DFT results

r2SCAN+rVV10 with HSE06 band edges gives Li on Zn's site in Mg3ZnSe4 (space group P-43m) (remark: further charges may be stable) a (0/-1) charge transition level above the VBM of 0.81 eV and a (0/-1) charge transition level below the CBM of 2.44 eV.

r2SCAN with HSE06 band edges predicts that nitrogen replacing oxygen in CaP2O6 (calcium metaphosphate) (space group Cc) (site 4a at 0.11 0.1 0.54) has a zero-phonon line for electron capture in charge state 0 of 5.03 eV, a Franck–Condon relaxation energy on electron trapping by the 0 charge state of 1.36 eV, an avg. phonon energy (e⁻ capture at q = 0) of 91 meV, a lower limit of the Huang-Rhys parameter for electron capture at q = 0 of 14.8, a classical barrier for nonradiative electron capture in the 0 charge state of 2.49 eV and a free-to-bound emission peak (radiative electron capture, initial q = 0) of 3.68 eV.

r2SCAN+rVV10 with HSE06 band edges predicts that a missing boron atom in BPS4 (boron thiophosphate) (space group I222) has a (+1/0) charge transition level above the VBM of 0.66 eV, a (+1/0) charge transition level below the CBM of 2.43 eV, a (0/-1) charge transition level above the VBM of 0.74 eV and a (0/-1) charge transition level below the CBM of 2.35 eV.

DFT-HSE06 gives yttrium replacing hafnium in monoclinic hafnia (space group P2_1/c) a defect magnetic moment μ in the q = 0 state of 1 μ_B and a defect magnetic moment μ in the q = -1 state of 0 μ_B.

DFT-r2SCAN gives the (121) face of Fe4Ga (space group I4/m) (top layer Fe4Ga, then Fe4Ga) a site-projected magnetic moment of the outermost Fe atoms of 2.90 μ_B.

PBE0 gives a complex of germanium replacing aluminum and magnesium replacing aluminum in α-aluminum oxide a pairing energy for Ge_Al• + Mg_Al× ⇌ (Ge_Al–Mg_Al)• (positive means attraction) of 0.10 eV, a pairing energy for Ge_Al• + Mg_Al′ ⇌ (Ge_Al–Mg_Al)× (positive means attraction) of 0.59 eV and a pairing energy for Ge_Al′ + Mg_Al′ ⇌ (Ge_Al–Mg_Al)′′ (positive means attraction) of -0.37 eV.

DFT-r2SCAN gives the (101) surface of MgPd4Cu3 (space group P4/mmm) (ending in half a plane of Pd over MgCu, 2 Pd and 2 Cu) a workfunction of 4.20 eV.

DFT-r2SCAN predicts that the (10-10) surface of UNiAl (space group P-62m) (ending in U over Ni) has a workfunction of 2.91 eV.

DFT-HSE06 predicts that antisite cadmium on the copper sublattice in Ba2Cu2Cd2S5 (space group C2/m) (remark: further charges may be stable) has a (+1/-1) charge transition level above the VBM of 1.48 eV, a (+1/-1) charge transition level below the CBM of 0.72 eV, a (-1/-3) charge transition level above the VBM of 2.18 eV and a (-1/-3) charge transition level below the CBM of 0.01 eV.

r2SCAN+rVV10 with HSE06 band edges predicts that Ag vacancy in AgCuInGaTe4 (space group I-4) (in the growth that favours it most) has a formation energy E_f of the defect with charge 0 for a Fermi level at the top of the valence band of 0.47 eV and a formation energy E_f of the defect with charge -1 for a Fermi level at the top of the valence band of 0.49 eV.

r2SCAN+rVV10 with HSE06 band edges gives O on N's site in ThNI (space group P4/nmm) (in the growth that favours it most) a formation energy E_f of the defect with charge +1 for a Fermi level at the top of the valence band of -3.29 eV and a formation energy E_f of the defect with charge 0 for a Fermi level at the top of the valence band of 0.38 eV.

DFT-r2SCAN predicts that a random alloy of ScGe0.733Ga0.267 (space group Cmcm) has an atomic volume of 19.3 A^3/atom.